DFT results

orthorhombic IrCa₂ (No. 64)
functional: r2SCAN meta-GGA
volume: 26.8 Å³ per atom

tetragonal TcVB₂ (No. 109), compare: mixture
functional: PBEsol against the same mixture
energy above the competing phase assemblage at the GGA-PBEsol level: -17 meV per atom